tetragonal tin monoxide by DFT (PBEsol) => net magnetic moment μ 0.00 Bohr magnetons per atom
hexagonal Tc<sub>2</sub>Os<sub>3</sub>C in No. 194 by r2SCAN meta-GGA => mean atomic volume 12.7 Å^3/atom
tetragonal Ba<sub>3</sub>FeMo<sub>2</sub>O<sub>9</sub> in No. 123, wavelength: 555, thickness: 200 by r²SCAN, from the optical spectrum => free-carrier plasma frequency ω<sub>p</sub> 2.37 eV
orthorhombic lithium digermanate in No. 44 by r2SCAN meta-GGA => mean atomic volume 11.7 Å^3/atom
sulvanite-type copper tantalum selenide in No. 215 by r2SCAN meta-GGA => compression modulus 38 GPa
ZnSnO2 in Pca21 by r²SCAN+rVV10 => calculated E<sub>g</sub> 2.60 eV
orthorhombic Cs<sub>2</sub>Ba<sub>3</sub>O in No. 59 by r2SCAN meta-GGA => minimum plasma energy over polarizations 1.84 eV, intermediate-to-maximum principal plasma frequency ratio 0.84, solar absorptance of a flat surface 48 %, T<sub>vis</sub> (daylight, 10 nm thick film) 82 %, LSPR quality factor −ε′/ε″ (λ = 633 nm) 1.03, R(633 nm) 52 %
NiCu2Al6 in I4/mmm by r2SCAN meta-GGA => electrical resistivity of a square nanowire 8 nm wide at room temperature (r2SCAN) 15.1 uOhm cm
InGaTe5 in I-4, (101) surface by r2SCAN meta-GGA => surface energy per unit area 0.27 J m⁻²
cubic NiCu<sub>3</sub>Ga<sub>4</sub>Al<sub>4</sub> in No. 215, wavelength: 633, thickness: 10 by DFT (PBEsol) => color coordinate b* -19, C* value in CIELAB colour space 19, solar absorptance of a flat surface 27 %, T<sub>vis</sub> (daylight, 10 nm thick film) 25 %, hyperbolic bandwidth 0.00 eV, variation of reflectance R with polarisation at 633 nm 0 points
trigonal Ga<sub>2</sub>Rh<sub>4</sub>O<sub>9</sub> in No. 165 by HSE06 hybrid DFT => calculated E<sub>g</sub> 2.89 eV
tetragonal tin monophosphide by r2SCAN meta-GGA => E<sub>f</sub> -0.01 eV/atom